Simulation summary

crystal	space group	functional	result	observed
GaIn₂N₃	Cc	r²SCAN	total magnetic moment per atom 0.0 Bohr magnetons per atom	-
LiSrLaMg3N4	C2/m	r²SCAN	bulk elastic modulus 108 GPa	-
ordered Sr₀.₅Ca₀.₅CO₃	R-3	HSE06	theoretical band gap 7.0 eV	-
InNi₃Mn₂	P-3m1	r²SCAN	D_calc 8.35 g/cc; ΔE vs. competing phases 44 meV per atom; atomization energy per atom 4.03 eV per atom; DOS(EF) 0.79 per eV per atom	-
beta-MoSi₂	P6₂22	r²SCAN	bulk elastic modulus 222 GPa	MoSi2 (tetragonal, I4/mmm): bulk modulus 188.7 GPa (298 K, about 95% dense, 5.966 g/cc)
PbAsO2Cl	P212121	r²SCAN	modulus of rigidity (G) 14 GPa; elastic modulus 35 GPa	-
CsFeO2	P213	GGA-PBEsol	theoretical band gap 1.7 eV	-
ZnB₁₂C₂	Imma	HSE06	theoretical smallest direct band-gap energy Eg,dir 1.80 eV	-